According to rev-vdW-DF2, an ordered monolayer of the thiol C4H10S (R-SH → RS* + H*, R = butyl, H* on a surface anion) on bare rutile TiO2(110) (5.23 molecules per nm², 2 per cell) (remark: this kind of calculation missed its lab check; sensitive to the slab's thickness; such tilts were far too large; not every molecule is bonded to the surface; protons moved, so the layer isn't quite the equation's product) has an average tail tilt angle from the surface normal of 24 °.

According to rev-vdW-DF2, an ordered monolayer of the thiol C18H38S (R-SH → RS* + ½ H2, R = octadecyl) on bare Ag(111) (5.56 molecules per nm², 2 per cell) (remark: this kind of calculation missed its lab check; without the metal adatoms that real thiolates bind; such tilts were far too large) has an average tail tilt angle from the surface normal of 16.5 °.

At the rev-vdW-DF2 level, an ordered monolayer of the phosphonic acid C12H27O3P (R-PO(OH)2 → RPO3* + H2, R = dodecyl) on pristine (100) face of TiN (3.2 molecules per nm², 2 per cell) (remark: this kind of calculation missed its lab check; such tilts were far too large) shows an average tail tilt angle from the surface normal of 54.5 °.

At the rev-vdW-DF2 level, an ordered monolayer of the amine C12H27N (R-NH2 → RNH2*, R = dodecyl) on clean Mo(110) single-crystal surface (4.09 molecules per nm², 2 per cell) (remark: this kind of calculation missed its lab check; such tilts were far too large) shows an average tail tilt angle from the surface normal of 46 °.